Relaxed structures from a DFT study of Zr on Ta's site at the 1/2⟨111⟩ screw dislocation in Ta (Im-3m)

They can include metastable forms and reference structures, such as a clean host or a free molecule. Learned potentials proposed many of the starting structures, and made any amorphous part.

The defect in the dipole's cell (Ta404Zr), relaxed in PBEsol with the first 222 atoms held:
405
Lattice="20.1175 -20.9409 1.3583 20.1175 20.9409 -1.3583 0 0 8.5265" pbc="T T T"
Ta 20.804 17.443 -1.094
Ta 27.516 10.471 -0.531
Ta 23.479 8.151 -0.363
Ta 23.48 12.792 -0.355
Ta 19.458 5.823 -0.274
Ta 19.456 10.471 -0.34
Ta 19.476 1.164 -0.065
Ta 19.476 19.778 -0.01
Ta 15.485 -1.178 0.117
Ta 10.098 3.543 0.249
Ta 4.705 -1.177 0.336
Ta 30.211 5.833 0.265
Ta 11.452 -3.509 0.509
Ta 26.17 8.152 0.489
Ta 26.17 12.791 0.496
Ta 11.443 -8.153 0.598
Ta 18.118 8.146 0.607
Ta 22.138 10.472 0.596
Ta 8.746 1.156 0.714
Ta 4.737 3.485 0.741
Ta 22.137 5.828 0.661
Ta 22.138 15.115 0.682
Ta 18.129 3.491 0.756
Ta 7.401 -5.836 0.891
Ta 14.124 1.143 0.868
Ta 18.154 -1.172 1.024
Ta 32.905 5.837 1.008
Ta 18.167 -15.114 1.217
Ta 3.366 -3.504 1.169
Ta 7.351 -1.213 1.179
Ta 18.167 -10.471 1.303
Ta 14.141 -3.52 1.258
Ta 28.863 8.154 1.301
Ta 14.135 -12.79 1.402
Ta 14.135 -8.151 1.41
Ta 3.385 1.16 1.489
Ta 12.771 3.489 1.484
Ta 24.823 5.833 1.543
Ta 24.824 10.471 1.48
Ta 10.094 -10.47 1.628
Ta 10.095 -5.832 1.634
Ta 10.096 -1.192 1.639
Ta 16.785 5.818 1.579
Ta 20.797 8.15 1.568
Ta 20.796 12.794 1.581
Ta 24.825 15.109 1.56
Ta 20.803 3.499 1.711
Ta 20.804 17.443 1.748
Ta 16.803 1.158 1.829
Ta 20.829 -19.777 1.908
Ta 7.421 3.49 1.853
Ta 6.049 -3.521 2.023
Ta 16.822 -17.436 2.087
Ta 20.845 -15.119 2.147
Ta 16.823 -3.507 2.117
Ta 12.84 -1.213 2.105
Ta 31.56 8.154 2.078
Ta 16.825 -12.791 2.253
Ta 16.826 -8.151 2.261
Ta 2.035 -1.172 2.281
Ta 27.516 10.471 2.311
Ta 12.789 -10.47 2.43
Ta 12.789 -5.837 2.379
Ta 6.066 1.143 2.444
Ta 27.517 5.838 2.362
Ta 38.271 1.172 2.46
Ta 23.479 8.151 2.48
Ta 19.456 10.471 2.502
Ta 23.48 12.792 2.488
Ta 11.444 1.152 2.59
Ta 15.453 3.483 2.594
Ta 19.458 5.823 2.568
Ta 8.746 -8.153 2.663
Ta 8.739 -3.509 2.764
Ta 19.476 1.164 2.777
Ta 19.476 19.778 2.833
Ta 19.501 -17.442 2.993
Ta 15.485 -1.178 2.959
Ta 10.098 3.543 3.091
Ta 30.211 5.833 3.107
Ta 15.48 -15.108 3.181
Ta 19.509 -12.793 3.16
Ta 15.482 -5.833 3.197
Ta 4.705 -1.177 3.178
Ta 15.481 -10.47 3.261
Ta 26.17 8.152 3.331
Ta 26.17 12.791 3.339
Ta 11.443 -8.153 3.44
Ta 11.452 -3.509 3.352
Ta 18.118 8.146 3.449
Ta 22.138 10.472 3.438
Ta 22.137 5.828 3.503
Ta 22.138 15.115 3.524
Ta 8.746 1.156 3.556
Ta 4.737 3.485 3.583
Ta 18.129 3.491 3.598
Ta 7.401 -5.836 3.733
Ta 14.124 1.143 3.71
Ta 32.905 5.837 3.85
Ta 22.175 -17.45 3.944
Ta 18.154 -1.172 3.866
Ta 3.366 -3.504 4.011
Ta 7.351 -1.213 4.021
Ta 18.167 -15.114 4.059
Ta 18.167 -10.471 4.145
Ta 14.141 -3.52 4.1
Ta 28.863 8.154 4.143
Ta 14.135 -12.79 4.245
Ta 14.135 -8.151 4.252
Ta 3.385 1.16 4.331
Ta 12.771 3.489 4.326
Ta 24.824 10.471 4.322
Ta 16.785 5.818 4.422
Ta 24.823 5.833 4.386
Ta 20.797 8.15 4.41
Ta 20.796 12.794 4.423
Ta 24.825 15.109 4.402
Ta 10.094 -10.47 4.47
Ta 10.095 -5.832 4.476
Ta 10.096 -1.192 4.481
Ta 20.803 3.499 4.553
Ta 20.804 17.443 4.59
Ta 16.803 1.158 4.671
Ta 7.421 3.49 4.695
Ta 20.829 -19.777 4.751
Ta 16.822 -17.436 4.93
Ta 6.049 -3.521 4.865
Ta 12.84 -1.213 4.947
Ta 31.56 8.154 4.92
Ta 20.845 -15.119 4.989
Ta 16.823 -3.507 4.959
Ta 16.824 -12.791 5.095
Ta 16.826 -8.151 5.103
Ta 2.035 -1.172 5.123
Ta 12.789 -5.837 5.221
Ta 27.517 5.837 5.204
Ta 27.516 10.471 5.153
Ta 12.789 -10.47 5.272
Ta 6.066 1.143 5.286
Ta 38.271 1.172 5.302
Ta 23.479 8.151 5.322
Ta 19.456 10.471 5.344
Ta 23.48 12.792 5.33
Ta 11.444 1.152 5.432
Ta 15.453 3.483 5.436
Ta 19.458 5.823 5.41
Ta 8.746 -8.153 5.505
Ta 8.739 -3.509 5.606
Ta 19.476 1.164 5.619
Ta 19.476 19.778 5.675
Ta 19.501 -17.442 5.835
Ta 15.485 -1.178 5.801
Ta 10.098 3.543 5.934
Ta 30.211 5.833 5.949
Ta 15.48 -15.108 6.023
Ta 19.509 -12.793 6.002
Ta 15.482 -5.833 6.039
Ta 4.705 -1.177 6.02
Ta 15.481 -10.47 6.103
Ta 11.452 -3.509 6.194
Ta 26.17 8.152 6.173
Ta 26.17 12.791 6.181
Ta 11.443 -8.153 6.282
Ta 22.137 5.828 6.345
Ta 18.118 8.146 6.291
Ta 22.138 10.472 6.28
Ta 8.746 1.156 6.398
Ta 4.736 3.485 6.425
Ta 18.129 3.491 6.441
Ta 22.138 15.115 6.365
Ta 7.401 -5.836 6.575
Ta 14.124 1.143 6.553
Ta 18.154 -1.172 6.708
Ta 32.905 5.837 6.692
Ta 22.175 -17.45 6.786
Ta 18.167 -15.114 6.901
Ta 3.366 -3.504 6.854
Ta 14.141 -3.52 6.942
Ta 7.351 -1.213 6.863
Ta 18.167 -10.471 6.987
Ta 28.863 8.154 6.985
Ta 14.135 -12.79 7.087
Ta 14.135 -8.151 7.094
Ta 3.385 1.16 7.173
Ta 12.771 3.489 7.168
Ta 24.823 5.833 7.227
Ta 24.824 10.471 7.163
Ta 24.825 15.109 7.244
Ta 10.094 -10.47 7.313
Ta 10.095 -5.832 7.318
Ta 10.096 -1.192 7.323
Ta 16.785 5.818 7.263
Ta 20.797 8.15 7.252
Ta 20.796 12.794 7.264
Ta 20.803 3.499 7.395
Ta 16.803 1.158 7.513
Ta 7.421 3.49 7.536
Ta 20.829 -19.777 7.593
Ta 6.049 -3.521 7.707
Ta 16.822 -17.436 7.772
Ta 20.845 -15.119 7.831
Ta 16.823 -3.507 7.802
Ta 12.839 -1.213 7.789
Ta 31.56 8.154 7.762
Ta 16.824 -12.791 7.938
Ta 16.826 -8.151 7.946
Ta 2.035 -1.172 7.965
Ta 27.517 5.838 8.046
Ta 12.789 -10.47 8.114
Ta 12.789 -5.837 8.063
Ta 6.066 1.143 8.128
Ta 38.271 1.173 8.144
Ta 8.746 -8.153 8.347
Ta 11.444 1.152 8.274
Ta 15.453 3.483 8.277
Ta 8.739 -3.509 8.448
Ta 19.501 -17.442 8.678
Ta 19.508 -12.793 8.845
Ta 15.48 -15.108 8.865
Ta 15.481 -10.47 8.946
Ta 15.482 -5.833 8.882
Ta 22.175 -17.45 9.629
Ta 11.434 10.463 -0.601
Ta 15.445 8.142 -0.407
Ta 15.447 12.796 -0.391
Ta 23.481 3.509 -0.218
Ta 19.461 15.12 -0.247
Ta 34.258 3.522 -0.124
Ta 6.074 5.813 -0.017
Ta 30.211 1.199 0.26
Ta 10.096 8.141 0.264
Ta 27.516 -3.441 0.409
Ta 36.923 -1.157 0.411
Ta 27.513 -8.191 0.546
Ta 14.115 5.814 0.529
Ta 14.109 10.468 0.477
Ta 26.164 3.524 0.64
Ta 18.119 12.796 0.621
Ta 32.956 1.215 0.72
Ta 31.602 -5.823 0.826
Ta 18.132 17.452 0.798
Ta 22.15 1.174 0.874
Ta 26.176 -1.13 1.029
Ta 22.173 -3.489 1.139
Ta 8.75 5.824 1.104
Ta 18.168 -5.827 1.237
Ta 35.573 -3.481 1.16
Ta 31.563 -1.15 1.194
Ta 22.186 -12.797 1.279
Ta 22.184 -8.147 1.289
Ta 26.196 -10.481 1.429
Ta 26.186 -5.814 1.363
Ta 28.855 3.513 1.389
Ta 12.772 8.144 1.365
Ta 12.778 12.793 1.386
Ta 16.781 10.47 1.515
Ta 30.219 -8.155 1.643
Ta 35.603 1.179 1.563
Ta 16.789 15.125 1.61
Ta 30.216 -3.535 1.656
Ta 24.82 1.182 1.781
Ta 34.242 -5.814 1.928
Ta 20.828 -1.163 1.963
Ta 31.568 3.511 1.976
Ta 24.849 -3.481 2.139
Ta 28.862 -1.144 2.146
Ta 20.848 -10.471 2.238
Ta 20.846 -5.822 2.169
Ta 11.442 5.824 2.249
Ta 11.433 10.468 2.241
Ta 24.861 -12.801 2.292
Ta 24.858 -8.145 2.302
Ta 34.243 -1.141 2.3
Ta 15.444 8.142 2.435
Ta 28.876 -10.478 2.501
Ta 28.876 -5.829 2.533
Ta 15.445 12.799 2.453
Ta 27.468 1.216 2.638
Ta 23.481 3.509 2.624
Ta 19.461 15.12 2.595
Ta 34.258 3.521 2.718
Ta 6.075 5.814 2.825
Ta 32.89 -3.487 2.895
Ta 23.501 -1.157 2.911
Ta 19.501 -3.498 3.028
Ta 23.519 -15.125 3.135
Ta 30.212 1.195 3.102
Ta 10.095 8.145 3.105
Ta 23.525 -10.471 3.228
Ta 19.508 -8.149 3.171
Ta 23.517 -5.817 3.153
Ta 27.534 -3.486 3.243
Ta 36.922 -1.158 3.253
Ta 14.108 10.47 3.317
Ta 27.535 -12.798 3.363
Ta 27.533 -8.15 3.374
Ta 14.115 5.814 3.371
Ta 26.164 3.522 3.481
Ta 18.119 12.796 3.464
Ta 32.956 1.214 3.563
Ta 18.132 17.452 3.641
Ta 31.568 -5.826 3.652
Ta 22.151 1.173 3.716
Ta 26.181 -1.138 3.87
Ta 8.75 5.824 3.945
Ta 22.176 -3.489 3.981
Ta 35.57 -3.484 4.004
Ta 31.562 -1.151 4.035
Ta 22.187 -12.797 4.12
Ta 22.186 -8.146 4.13
Ta 18.167 -5.827 4.079
Ta 26.182 -5.815 4.197
Ta 28.854 3.512 4.23
Ta 12.773 8.143 4.207
Ta 12.777 12.794 4.228
Ta 26.2 -10.474 4.268
Ta 35.602 1.178 4.405
Ta 16.782 10.471 4.356
Ta 30.213 -8.15 4.484
Ta 30.21 -3.541 4.497
Ta 16.787 15.125 4.452
Ta 24.822 1.18 4.622
Ta 34.234 -5.815 4.767
Ta 20.828 -1.163 4.804
Ta 31.568 3.511 4.818
Ta 20.844 -5.821 5.011
Ta 24.849 -3.479 4.981
Ta 28.86 -1.146 4.987
Ta 24.862 -12.8 5.134
Ta 20.848 -10.472 5.08
Ta 24.856 -8.146 5.144
Ta 34.243 -1.142 5.14
Ta 11.442 5.824 5.09
Ta 11.436 10.461 5.08
Ta 28.875 -10.477 5.343
Ta 28.855 -5.825 5.296
Ta 15.445 8.142 5.277
Ta 15.447 12.797 5.295
Ta 19.46 15.12 5.437
Ta 27.467 1.216 5.479
Ta 23.481 3.508 5.466
Ta 34.258 3.523 5.56
Ta 32.888 -3.487 5.737
Ta 6.074 5.813 5.667
Ta 23.5 -1.154 5.751
Ta 19.501 -3.498 5.87
Ta 30.211 1.2 5.944
Ta 10.095 8.14 5.949
Ta 23.519 -15.125 5.977
Ta 19.508 -8.149 6.014
Ta 23.508 -5.816 5.993
Ta 23.522 -10.474 6.069
Ta 27.526 -3.478 6.085
Ta 36.922 -1.158 6.095
Ta 27.534 -12.802 6.204
Ta 27.528 -8.154 6.214
Ta 14.115 5.814 6.213
Ta 14.109 10.469 6.162
Ta 26.164 3.523 6.323
Ta 18.12 12.796 6.306
Ta 32.958 1.217 6.405
Ta 31.562 -5.824 6.488
Ta 18.132 17.452 6.483
Ta 22.15 1.174 6.558
Ta 26.178 -1.134 6.711
Ta 22.173 -3.486 6.824
Ta 35.573 -3.483 6.846
Ta 8.749 5.823 6.788
Ta 18.167 -5.827 6.921
Ta 31.569 -1.142 6.879
Ta 22.186 -12.797 6.963
Ta 22.184 -8.148 6.974
Ta 26.146 -5.812 7.023
Ta 12.774 8.141 7.05
Ta 26.198 -10.477 7.109
Ta 28.854 3.515 7.073
Ta 12.778 12.792 7.07
Ta 35.603 1.18 7.247
Ta 16.782 10.47 7.198
Ta 30.234 -8.192 7.313
Ta 30.224 -3.5 7.325
Ta 16.789 15.125 7.293
Ta 24.818 1.183 7.464
Ta 34.235 -5.814 7.607
Ta 20.827 -1.163 7.647
Ta 31.568 3.512 7.66
Ta 24.847 -3.476 7.823
Ta 28.857 -1.134 7.827
Ta 20.847 -10.472 7.922
Ta 20.844 -5.822 7.855
Ta 11.443 5.823 7.933
Ta 24.861 -12.802 7.976
Ta 24.856 -8.147 7.986
Ta 34.246 -1.142 7.984
Ta 28.876 -10.481 8.186
Zr 28.863 -5.828 8.176
Ta 27.465 1.222 8.322
Ta 32.891 -3.484 8.579
Ta 23.498 -1.155 8.593
Ta 19.501 -3.498 8.713
Ta 23.519 -15.125 8.819
Ta 23.516 -5.817 8.839
Ta 23.522 -10.472 8.91
Ta 19.507 -8.15 8.856
Ta 27.535 -12.802 9.046

The defect in the dipole's cell (Ta404Zr), relaxed in PBEsol with the first 222 atoms held:
405
Lattice="20.1175 -20.9409 1.3583 20.1175 20.9409 -1.3583 0 0 8.5265" pbc="T T T"
Ta 20.804 17.443 -1.094
Ta 27.516 10.471 -0.531
Ta 15.443 8.143 -0.408
Ta 23.479 8.151 -0.363
Ta 15.443 12.799 -0.393
Ta 23.48 12.792 -0.355
Ta 19.458 5.823 -0.274
Ta 19.456 10.471 -0.34
Ta 23.482 3.508 -0.218
Ta 19.46 15.12 -0.248
Ta 19.476 1.164 -0.065
Ta 19.476 19.778 -0.01
Ta 10.098 3.543 0.249
Ta 4.705 -1.177 0.336
Ta 30.21 1.193 0.26
Ta 30.211 5.833 0.265
Ta 36.921 -1.159 0.41
Ta 11.452 -3.509 0.509
Ta 14.115 5.815 0.529
Ta 26.17 8.152 0.489
Ta 14.104 10.471 0.475
Ta 26.17 12.791 0.496
Ta 26.166 3.521 0.641
Ta 18.118 8.146 0.607
Ta 22.138 10.472 0.596
Ta 18.118 12.797 0.62
Ta 8.746 1.156 0.714
Ta 32.955 1.214 0.72
Ta 22.137 5.828 0.661
Ta 22.138 15.115 0.682
Ta 31.557 -5.825 0.795
Ta 18.129 3.491 0.756
Ta 18.13 17.451 0.797
Ta 7.401 -5.836 0.891
Ta 14.124 1.143 0.868
Ta 22.152 1.173 0.875
Ta 3.366 -3.504 1.169
Ta 35.57 -3.484 1.158
Ta 7.351 -1.213 1.179
Ta 31.56 -1.156 1.185
Ta 28.863 8.154 1.301
Ta 28.854 3.51 1.389
Ta 12.771 8.145 1.365
Ta 12.771 12.797 1.38
Ta 12.771 3.489 1.484
Ta 24.823 5.833 1.543
Ta 16.779 10.472 1.513
Ta 24.824 10.471 1.48
Ta 10.095 -5.832 1.634
Ta 30.208 -3.543 1.65
Ta 10.096 -1.192 1.639
Ta 16.785 5.818 1.579
Ta 20.797 8.15 1.568
Ta 20.796 12.794 1.581
Ta 16.786 15.125 1.607
Ta 24.825 15.109 1.56
Ta 20.803 3.499 1.711
Ta 20.804 17.443 1.748
Ta 16.803 1.158 1.829
Ta 24.821 1.179 1.782
Ta 34.231 -5.815 1.916
Ta 6.049 -3.521 2.023
Ta 31.567 3.509 1.977
Ta 12.84 -1.213 2.105
Ta 28.862 -1.151 2.151
Ta 11.442 5.825 2.249
Ta 2.035 -1.172 2.281
Ta 34.24 -1.143 2.297
Ta 27.516 10.471 2.311
Ta 27.517 5.838 2.362
Ta 15.443 8.143 2.435
Ta 15.443 12.799 2.449
Ta 23.479 8.151 2.48
Ta 19.456 10.471 2.502
Ta 23.48 12.792 2.488
Ta 11.444 1.152 2.59
Ta 27.466 1.213 2.636
Ta 15.453 3.483 2.594
Ta 23.482 3.508 2.624
Ta 19.458 5.823 2.568
Ta 19.46 15.12 2.594
Ta 8.746 -8.153 2.663
Ta 8.739 -3.509 2.764
Ta 19.476 1.164 2.777
Ta 19.476 19.778 2.833
Ta 32.885 -3.49 2.888
Ta 30.21 1.193 3.102
Ta 10.098 3.543 3.091
Ta 30.211 5.833 3.107
Ta 4.705 -1.177 3.178
Ta 36.921 -1.159 3.252
Ta 26.17 8.152 3.331
Ta 14.104 10.471 3.317
Ta 26.17 12.791 3.339
Ta 11.452 -3.509 3.352
Ta 14.115 5.815 3.371
Ta 18.118 8.146 3.449
Ta 22.138 10.472 3.438
Ta 26.166 3.521 3.483
Ta 22.137 5.828 3.503
Ta 18.118 12.796 3.462
Ta 22.138 15.115 3.524
Ta 31.557 -5.825 3.637
Ta 8.746 1.156 3.556
Ta 32.955 1.214 3.562
Ta 18.129 3.491 3.598
Ta 18.13 17.451 3.639
Ta 7.401 -5.836 3.733
Ta 14.124 1.143 3.71
Ta 22.152 1.173 3.717
Ta 3.366 -3.504 4.011
Ta 35.569 -3.484 4
Ta 7.351 -1.213 4.021
Ta 31.56 -1.156 4.027
Ta 28.863 8.154 4.143
Ta 28.854 3.51 4.232
Ta 12.771 8.145 4.207
Ta 12.771 12.797 4.222
Ta 12.771 3.489 4.326
Ta 24.824 10.471 4.322
Ta 16.785 5.818 4.422
Ta 24.823 5.833 4.386
Ta 20.797 8.15 4.41
Ta 16.779 10.472 4.355
Ta 20.796 12.794 4.423
Ta 16.786 15.125 4.449
Ta 24.825 15.109 4.402
Ta 10.095 -5.832 4.476
Ta 30.208 -3.543 4.492
Ta 10.096 -1.192 4.481
Ta 24.821 1.179 4.624
Ta 20.803 3.499 4.553
Ta 20.804 17.443 4.59
Ta 16.803 1.158 4.671
Ta 34.231 -5.815 4.759
Ta 31.567 3.509 4.819
Ta 6.049 -3.521 4.865
Ta 12.84 -1.213 4.947
Ta 28.862 -1.152 4.993
Ta 2.035 -1.172 5.123
Ta 34.24 -1.143 5.139
Ta 11.441 5.825 5.091
Ta 27.517 5.837 5.204
Ta 27.516 10.471 5.153
Ta 15.443 8.143 5.277
Ta 23.479 8.151 5.322
Ta 19.456 10.471 5.344
Ta 15.443 12.799 5.292
Ta 23.48 12.792 5.33
Ta 11.444 1.152 5.432
Ta 15.453 3.483 5.436
Ta 19.458 5.823 5.41
Ta 19.46 15.12 5.436
Ta 8.746 -8.153 5.505
Ta 27.466 1.213 5.478
Ta 23.482 3.508 5.466
Ta 8.739 -3.509 5.606
Ta 19.476 1.164 5.619
Ta 32.885 -3.489 5.73
Ta 19.476 19.778 5.675
Ta 30.21 1.193 5.944
Ta 10.098 3.543 5.934
Ta 30.211 5.833 5.949
Ta 4.705 -1.177 6.02
Ta 36.921 -1.159 6.094
Ta 11.452 -3.509 6.194
Ta 14.115 5.815 6.213
Ta 26.17 8.152 6.173
Ta 14.104 10.471 6.159
Ta 26.17 12.791 6.181
Ta 26.166 3.521 6.325
Ta 22.137 5.828 6.345
Ta 18.118 8.146 6.291
Ta 22.138 10.472 6.28
Ta 18.118 12.796 6.304
Ta 8.746 1.156 6.398
Ta 32.955 1.214 6.405
Ta 18.129 3.491 6.441
Ta 22.138 15.115 6.365
Ta 31.557 -5.825 6.479
Ta 18.13 17.451 6.481
Ta 7.401 -5.836 6.575
Ta 14.124 1.143 6.553
Ta 22.152 1.173 6.559
Ta 35.569 -3.484 6.842
Ta 3.366 -3.504 6.854
Ta 7.351 -1.213 6.863
Ta 31.56 -1.156 6.869
Ta 12.771 8.145 7.049
Ta 28.863 8.154 6.985
Ta 28.854 3.51 7.073
Ta 12.771 12.797 7.063
Ta 12.771 3.489 7.168
Ta 24.823 5.833 7.227
Ta 16.779 10.472 7.197
Ta 24.824 10.471 7.163
Ta 24.825 15.109 7.244
Ta 10.095 -5.832 7.318
Ta 30.208 -3.543 7.334
Ta 10.096 -1.192 7.323
Ta 16.785 5.818 7.263
Ta 20.797 8.15 7.252
Ta 20.796 12.794 7.264
Ta 16.786 15.125 7.291
Ta 20.803 3.499 7.395
Ta 16.803 1.158 7.513
Ta 24.821 1.179 7.466
Ta 34.231 -5.815 7.6
Ta 6.049 -3.521 7.707
Ta 31.567 3.509 7.661
Ta 12.839 -1.213 7.789
Ta 28.862 -1.152 7.835
Ta 11.442 5.825 7.933
Ta 2.035 -1.172 7.965
Ta 34.24 -1.143 7.981
Ta 27.517 5.838 8.046
Ta 8.746 -8.153 8.347
Ta 11.444 1.152 8.274
Ta 27.466 1.213 8.32
Ta 15.453 3.483 8.277
Ta 8.739 -3.509 8.448
Ta 32.885 -3.489 8.572
Ta 11.432 10.471 -0.601
Ta 34.256 3.52 -0.124
Ta 6.077 5.814 -0.019
Ta 15.484 -1.178 0.118
Ta 10.096 8.146 0.264
Ta 27.536 -3.487 0.415
Ta 27.536 -8.144 0.535
Ta 11.441 -8.153 0.598
Ta 4.738 3.483 0.74
Ta 18.154 -1.171 1.024
Ta 26.183 -1.141 1.03
Ta 32.903 5.836 1.007
Ta 22.177 -3.488 1.143
Ta 8.751 5.825 1.103
Ta 18.165 -15.118 1.219
Ta 18.166 -5.823 1.24
Ta 22.19 -12.801 1.277
Ta 18.16 -10.471 1.302
Ta 22.19 -8.14 1.291
Ta 14.14 -3.519 1.258
Ta 14.133 -12.791 1.4
Ta 26.205 -10.471 1.427
Ta 14.133 -8.149 1.408
Ta 26.193 -5.813 1.368
Ta 3.386 1.158 1.488
Ta 10.092 -10.47 1.628
Ta 30.213 -8.145 1.636
Ta 35.6 1.177 1.563
Ta 20.83 -19.779 1.908
Ta 7.422 3.489 1.852
Ta 20.829 -1.161 1.964
Ta 16.822 -17.437 2.089
Ta 20.845 -15.126 2.147
Ta 16.823 -3.506 2.118
Ta 24.854 -3.481 2.147
Ta 31.557 8.154 2.077
Ta 20.848 -10.471 2.199
Ta 20.847 -5.815 2.174
Ta 11.432 10.471 2.241
Ta 16.819 -12.795 2.253
Ta 24.868 -12.802 2.292
Ta 16.82 -8.146 2.261
Ta 24.868 -8.14 2.307
Ta 12.786 -10.47 2.428
Ta 12.787 -5.835 2.379
Ta 6.066 1.142 2.444
Ta 28.877 -10.47 2.501
Ta 28.866 -5.824 2.492
Ta 38.27 1.17 2.46
Ta 34.256 3.52 2.719
Ta 6.08 5.813 2.825
Ta 23.503 -1.156 2.911
Ta 19.501 -17.447 2.994
Ta 19.502 -3.493 3.031
Ta 15.485 -1.178 2.96
Ta 23.525 -15.135 3.129
Ta 10.097 8.146 3.106
Ta 15.477 -15.112 3.181
Ta 19.503 -12.802 3.157
Ta 23.533 -10.471 3.227
Ta 19.503 -8.14 3.17
Ta 15.478 -5.829 3.198
Ta 23.526 -5.807 3.157
Ta 15.469 -10.47 3.256
Ta 27.536 -3.487 3.257
Ta 27.54 -12.798 3.362
Ta 11.44 -8.153 3.44
Ta 27.539 -8.143 3.377
Ta 4.738 3.482 3.583
Ta 22.175 -17.456 3.945
Ta 18.153 -1.17 3.866
Ta 26.183 -1.141 3.872
Ta 8.752 5.824 3.946
Ta 32.902 5.835 3.85
Ta 22.176 -3.484 3.986
Ta 18.163 -15.12 4.061
Ta 22.21 -12.84 4.104
Ta 18.117 -10.472 4.13
Ta 22.211 -8.101 4.119
Ta 18.165 -5.821 4.082
Ta 14.139 -3.518 4.101
Ta 14.13 -12.793 4.245
Ta 26.196 -5.813 4.213
Ta 26.208 -10.47 4.268
Ta 14.13 -8.148 4.252
Ta 3.386 1.157 4.331
Ta 35.6 1.177 4.406
Ta 10.092 -10.47 4.47
Ta 30.214 -8.145 4.478
Ta 7.423 3.489 4.695
Ta 20.829 -19.78 4.75
Ta 20.829 -1.16 4.806
Ta 16.82 -17.44 4.93
Ta 31.557 8.154 4.92
Ta 20.845 -15.128 4.989
Ta 20.846 -5.812 5.016
Ta 16.822 -3.503 4.959
Ta 24.855 -3.479 4.99
Ta 16.816 -12.796 5.095
Ta 24.87 -12.803 5.134
Zr 20.848 -10.47 5.081
Ta 16.818 -8.146 5.103
Ta 24.869 -8.138 5.149
Ta 11.432 10.471 5.083
Ta 12.786 -5.835 5.222
Ta 12.785 -10.47 5.272
Ta 28.879 -10.47 5.342
Ta 28.867 -5.823 5.335
Ta 6.066 1.143 5.286
Ta 38.27 1.171 5.302
Ta 34.256 3.52 5.561
Ta 6.079 5.812 5.666
Ta 19.502 -17.447 5.835
Ta 15.484 -1.178 5.802
Ta 23.503 -1.155 5.754
Ta 19.503 -3.493 5.872
Ta 10.096 8.146 5.948
Ta 15.476 -15.111 6.022
Ta 23.523 -15.13 5.975
Ta 19.483 -12.836 6.016
Ta 19.483 -8.106 6.03
Ta 15.477 -5.831 6.039
Ta 23.523 -5.811 6.003
Ta 15.474 -10.47 6.102
Ta 23.577 -10.47 6.09
Ta 27.537 -3.487 6.099
Ta 27.539 -12.799 6.203
Ta 27.538 -8.141 6.218
Ta 11.44 -8.153 6.282
Ta 4.738 3.484 6.425
Ta 18.153 -1.17 6.709
Ta 26.183 -1.141 6.715
Ta 32.903 5.836 6.693
Ta 22.177 -17.456 6.786
Ta 22.178 -3.484 6.827
Ta 8.751 5.825 6.789
Ta 18.161 -15.124 6.907
Ta 18.162 -5.817 6.927
Ta 14.139 -3.519 6.943
Ta 22.191 -12.804 6.965
Ta 18.157 -10.471 6.99
Ta 22.192 -8.137 6.979
Ta 14.13 -12.792 7.086
Ta 26.213 -10.47 7.115
Ta 14.13 -8.149 7.094
Ta 26.196 -5.811 7.054
Ta 3.386 1.158 7.173
Ta 35.6 1.177 7.248
Ta 10.093 -10.47 7.312
Ta 30.213 -8.145 7.321
Ta 7.422 3.489 7.537
Ta 20.83 -19.779 7.593
Ta 20.83 -1.162 7.649
Ta 16.821 -17.438 7.773
Ta 20.846 -15.126 7.831
Ta 16.822 -3.505 7.803
Ta 24.854 -3.482 7.831
Ta 31.558 8.154 7.762
Ta 16.818 -12.794 7.937
Ta 16.819 -8.148 7.946
Ta 20.847 -5.815 7.858
Ta 24.868 -12.802 7.976
Ta 20.85 -10.47 7.963
Ta 24.868 -8.139 7.992
Ta 12.787 -10.47 8.113
Ta 12.787 -5.835 8.064
Ta 6.066 1.142 8.128
Ta 38.271 1.171 8.144
Ta 28.878 -10.47 8.185
Ta 28.866 -5.823 8.177
Ta 23.503 -1.156 8.596
Ta 19.502 -17.445 8.68
Ta 19.503 -3.496 8.716
Ta 23.522 -15.128 8.816
Ta 19.506 -12.797 8.845
Ta 23.523 -5.813 8.845
Ta 15.479 -15.109 8.866
Ta 15.476 -10.47 8.943
Ta 23.533 -10.47 8.916
Ta 19.505 -8.144 8.858
Ta 15.48 -5.832 8.883
Ta 27.536 -12.797 9.047
Ta 22.176 -17.452 9.628
